wurtzite Ga0.75Sc0.25N with Y on 4.17% of the cation sites, stress-free, one quasi-random Ga34Sc12Y2N48 cell by r²SCAN+rVV10 -> average Born effective charge of N perpendicular to the c axis -2.81 e, mean Z*33 of N (3 ∥ c) -2.94 e
the gas-phase reaction W(NtBu)2(OiPr)2 → W(NtBu)2H(OiPr) + Me2CO by ωB97M(2)//PBE0-D3(BJ) (remark: not checked against measurements) -> single-step barrier height in enthalpy at 298 K 149.4 kJ/mol
hexagonal WC in P-6m2, Si-on-W substitution by r2SCAN (remark: not checked against measurements) -> E_sol(Si), μ_Si = E_bulk(Si), μ_W = E_bulk(W) 4.47 eV
vacant O site near the amorphous HfO2/monolayer WS2 interface, interface 1, 3.2 Å into a-HfO2, site CN = 3 (Hf), εF at VBM of ML-WS2, μ set by the O2 molecule by r²SCAN+rVV10 (remark: one site in one model; a lower structure may be missing; not checked against measurements) -> defect formation energy in charge state +2 2.86 eV
amorphous SiO2 with 4.1 Si-CH3 per nm², reaction HfCp(NMe2)3 → Hf(C5H5)(NMe2)2* + NMe2* (opening one of the surface's Si-O bonds; HfCp(NMe2)3 = (cyclopentadienyl)tris(dimethylamido)hafnium), 1.45 nm² cell by r²SCAN+rVV10 (remark: this method missed its lab check on barriers; an unconfirmed saddle; may include the release of crowding strain; one patch of a glass that a learned potential made; the slab may have a lower form) -> ETS − EIS, with the adsorbed state as initial state (IS) 1.09 eV, ΔETS (vs. separated reactants) 0.32 eV
polar orthorhombic (Pca21) ZrO2 with Pr on 6.25% of the cation sites and compensating vacancies on 1.56% of the O sites, stress-free, one quasi-random Zr30Pr2O63 cell by PBEsol (remark: not checked against measurements) -> one third of the trace of the optical dielectric tensor 5.45
bare Mo(110), Mo(C6H6)2 adsorbed on a full inhibitor layer of aniline (bound by aniline → C6H6N* + ½ H2; 2.6 per nm²), 1.54 nm² cell by r²SCAN+rVV10 -> d(C_mol···H_inh), shortest 2.69 angstrom, Δz of the precursor's Mo from the undisturbed layer's top heavy atom, positive above it 4.6 angstrom, net Bader charge on the adsorbed molecule 0.02 e
zinc-blende AlP, interstitial N, atoms exchanged with reservoirs of the pure elements by HSE06 (remark: a lower state may be missing; not checked against measurements) -> formation energy with the Fermi level at midgap 1.89 eV, favoured charge state with the Fermi energy at the middle of the band gap 0.00 e, charge-state +2 formation energy (EF at the VB maximum) 1.18 eV, charge-state +1 formation energy (EF at the VB maximum) 1.42 eV, charge-state 0 formation energy (EF at the VB maximum) 1.89 eV, charge-state -1 formation energy (EF at the VB maximum) 3.49 eV
the reaction N2H4* → NH2NH* + H* on Ir(111) by r²SCAN+rVV10//rev-vdW-DF2 (remark: the same calculation in rev-vdW-DF2 missed its lab check) -> forward activation barrier from the adsorbed reactant 0.74 eV, TS energy vs. gas-phase reactant -1.26 eV
gaseous SnBrI, name: bromoiodotin by binary-encounter-Bethe (BEB) theory on Hartree-Fock orbitals with an ωB97M-V threshold (remark: not checked against measurements) -> Maxwellian electron-impact ionization rate coefficient at Te = 2 eV 7.3e-16 m³/s, Maxwellian electron-impact ionization rate coefficient at Te = 3 eV 5.3e-15 m³/s, Maxwellian electron-impact ionization rate coefficient at Te = 5 eV 2.9e-14 m³/s, Maxwellian electron-impact ionization rate coefficient at Te = 10 eV 1.2e-13 m³/s
NH3* + Cl* -> NH2* + HCl* step on the Si-terminated C54-TiSi2(111) slab by harmonic transition-state theory on optB88-vdW//rev-vdW-DF2 (remark: the same calculation in rev-vdW-DF2 missed its lab check on barriers) -> log₁₀(k1/s⁻¹), forward step, per site with θ = 1 for each adsorbed reactant, T = 200 °C 4.1, log₁₀(k1/s⁻¹), forward step, per site with θ = 1 for each adsorbed reactant, T = 300 °C 5.6, log₁₀(k1/s⁻¹), forward step, per site with θ = 1 for each adsorbed reactant, T = 400 °C 6.7, log10(k_rev/s⁻¹) at 300 °C, per site at unit coverages 9.8
isolated neutral Sn–Ba atom pair, lowest electronic state found, relative to the separated-atom limit by scalar-relativistic MP2 (remark: not checked against measurements) -> E_int at R = 2.8 Å -0.757 eV
H absorbed interstitially just beneath the IrAl(110) surface with Al/Ir termination, H coverage 9.8 atoms/nm² (5 per cell), most weakly bound atom at its most stable site 2.15–4.3 Å below the surface, the rest staying adsorbed by rev-vdW-DF2 (remark: this method missed its lab check on pure metals) -> energy difference ΔE with respect to H at the surface adsorption site 1.73 eV
gaseous CH2FCN, name: fluoroacetonitrile by ωB97M-V//ωB97X-D3(BJ) -> IE_ad 12.32 eV
SnO2 (space group P42/mnm) with 2.08% of the Sn atoms replaced by Sb (5.7×10²⁰ cm⁻³), periodic neutral impurities, r2SCAN lattice of the undoped host, spin-orbit coupling neglected by TASK on r²SCAN geometries (remark: not checked against measurements) -> free-electron-to-donor ratio n/ND 1
an isolated pair of neutral Li and Cd atoms, lowest electronic state found, classical scattering by the repulsive part of the potential, by centre-of-mass energy by scalar-relativistic PBE0 (remark: not checked against measurements) -> σMT(E = 100 eV) 2.12 Å², σMT(E = 300 eV) 1.09 Å², σMT(E = 1000 eV) 0.464 Å², σMT(E = 3000 eV) 0.186 Å²
O interstitial in an Pt(111)/amorphous HfO2/Pt(111) stack, located in the electrode at a distance of 2.9 Å from interface #1, areal concentration 9.9×10¹³ cm⁻² by LAK (remark: one site in one model; run without spin) -> QTAIM atomic charge of O -0.86 e
amorphous phase of In-Ga-Zn-O with 2:2:1 cation stoichiometry, O atom (of a hydroxyl; neighbours Zn at 2.00 Å (which has 4 O), In at 2.18 Å (6 O); H at 0.976 Å; 0.98 Å from the defect) at interstitial H (charge +1; as a hydroxyl; nearest metals Zn at 2.4 Å, Zn at 2.4 Å, In at 2.7 Å, In at 3.4 Å and Ga at 3.5 Å) by HSE06 on r²SCAN geometries (remark: such values missed their lab check; a learned potential made the glass) -> ¹⁷O quadrupole coupling C_Q (eQV_zz/h) 6.80 MHz, electric field gradient asymmetry parameter 0.73
C96H54 model of a-C:H at 36 at% H, reaction C=C + HF → C(F)-CH of one molecule with one C=C bond, at one 1.32 Å bond picked as typical, with the attacked C bonded to 3 C, and the double bond's other C to 3 C at angles of 116° and 126° to the bond by PBE0-D3(BJ) on r²SCAN+rVV10 geometries (remark: not checked against measurements; the glass is a bond-switching model) -> insertion energy of the intact molecule from the gas phase to a site beside the bond in the empty glass -0.46 eV
cleavage of the Ni(CO)–N2 bond in gas-phase Ni(CO)(N2) by B2GP-PLYP-D3(BJ)//ωB97X-D3(BJ) (remark: not checked against measurements) -> BDE at 0 K 1.29 eV
SiF2CH3* → SiFCH3* + F* on the Si-terminated CoSi2(111) surface by harmonic transition-state theory on optB88-vdW//rev-vdW-DF2 (remark: the same calculation in rev-vdW-DF2 missed its lab check on barriers) -> log10 of the forward rate constant in s⁻¹ at 200 °C 7.0, log10 of the forward rate constant in s⁻¹ at 300 °C 7.9, log10 of the forward rate constant in s⁻¹ at 400 °C 8.6, log10(k_rev/s⁻¹) at 300 °C, per site at unit coverages 11.0
bare TiN(100), reaction RuCp2 → C10H9Ru* + H* (by C-H scission, with the H going to the surface's N; RuCp2 = bis(cyclopentadienyl)ruthenium) at a full inhibitor layer of bis(dimethylamino)dimethylsilane (bound by SiMe2(NMe2)2 → SiC4H12N* + C2H6N*; 1.1 per nm²), 1.78 nm² cell, gas at 10 Pa by transition-state theory on rev-vdW-DF2//r²SCAN+rVV10 (remark: not checked against measurements; its electronic state is in doubt; with estimated vibrations) -> decadic logarithm of the rate coefficient in s⁻¹ for reaction out of the adsorbed state at 250 °C -1.4
α-TeO2, interstitial F by HSE06 (remark: a lower state may be missing; the host's gap may be too narrow; this method missed its lab check) -> (1+/1-) transition level above the valence band 1.40 eV, (1+/1-) transition level below the conduction band 2.81 eV
SiO2 on the polar faces of 4H-SiC, mean line of the regular Si atoms inside the 4H-SiC in a stack by r²SCAN ΔSCF on HSE06 geometries (remark: one small model of the interface) -> Si 2p binding energy relative to the 4H-SiC valence band maximum, calibrated to one measured line 99.57 eV